Calculated properties

compound & case & theory & CQ(⁶⁹Ga) [MHz] & Voronoi atomic spin population ρ [electrons] \\
\hline
GaN (gallium nitride) & Rh substitutional on Ga, charge -1, spin 3/2, about C3v symmetry, nucleus: Ga with 4 N at 1.90 to 1.97 Å, 3.19 Å from the atom with the most spin, mean of 3 alike & r²SCAN on HSE06 geometries & -13.1 & 0.006 \\